DFT results

| compound | symmetry | system | method | remark | result |
|---|---|---|---|---|---|
| Au4Th3 | R-3 | neutral gold self-interstitial, Au-rich case, periodic cell with 28 atoms | r2SCAN+D3(BJ)-ATM | doubtful: it includes the strain energy of another functional's geometry | formation energy 0.79 eV |
| GaAlN2 | Cm | neutral N vacancy (site 1 of 6), 36-atom cell | DFT-PBEsol | - | mean outward shift of the defect site's first shell of neighbours -0.085 Å; largest shift of a host atom 0.133 Å |